Within HSE06+D3, an ultrathin sheet of ordered ScSBr0.5I0.5 in Pmm2 (2-layer) is found to have a mean distance to the closest neighbouring atom of 2.628 Å, a height difference Δz between the highest and lowest atoms of 14.91 Å and an average interlayer spacing of 8.842 Å.
Within vdW-DF2, a (11-20) film of SrIrNiZn (about 8 Å thick, with Co for the outermost Ir) is found to have a WF of 3.2 eV.